Simulation summary

r²SCAN predicts that tetragonal V₅GeB₂ [I4/mcm, no. 140] has an imaginary part of the interband dielectric function at 3 eV of 17 and an imaginary part of the interband dielectric function at 5 eV of 12.
r²SCAN gives orthorhombic Ca₂LaZn₄Si₄ [Immm, no. 71] an imaginary part of the interband dielectric function at 3 eV of 19 and an imaginary part of the interband dielectric function at 5 eV of 8.1.
r²SCAN gives Mg2In5Ga [Cmcm] an imaginary part of the interband dielectric function at 0.5 eV of 181, an imaginary part of the interband dielectric function at 0.75 eV of 123, an imaginary part of the interband dielectric function at 1 eV of 85, an imaginary part of the interband dielectric function at 1.25 eV of 64, an imaginary part of the interband dielectric function at 1.5 eV of 41 and an imaginary part of the interband dielectric function at 2 eV of 20.
r2SCAN+rVV10 gives tetragonal BaAgSe₂ [P4/mmm, no. 123] an imaginary part of the interband dielectric function at 0.5 eV of 1.3, an imaginary part of the interband dielectric function at 0.75 eV of 2.9, an imaginary part of the interband dielectric function at 1 eV of 4.9, an imaginary part of the interband dielectric function at 1.25 eV of 5.1, an imaginary part of the interband dielectric function at 1.5 eV of 5.3 and an imaginary part of the interband dielectric function at 2 eV of 1.9.
r²SCAN predicts that tetragonal La₂Zn₅Si₃ [P4mm, no. 99] has an imaginary part of the interband dielectric function at 3 eV of 18 and an imaginary part of the interband dielectric function at 5 eV of 7.5.
r²SCAN predicts that tetragonal HfPtAg [P4/nmm, no. 129] has an imaginary part of the interband dielectric function at 3 eV of 16 and an imaginary part of the interband dielectric function at 5 eV of 14.
r²SCAN predicts that tetragonal NbS [I4₁md, no. 109] has an imaginary part of the interband dielectric function at 3 eV of 14 and an imaginary part of the interband dielectric function at 5 eV of 8.7.
r²SCAN gives cubic Mg₄Pt₇Si₆ [Im3̄m, no. 229] an imaginary part of the interband dielectric function at 0.5 eV of 16, an imaginary part of the interband dielectric function at 0.75 eV of 12, an imaginary part of the interband dielectric function at 1 eV of 11, an imaginary part of the interband dielectric function at 1.25 eV of 15, an imaginary part of the interband dielectric function at 1.5 eV of 21 and an imaginary part of the interband dielectric function at 2 eV of 26.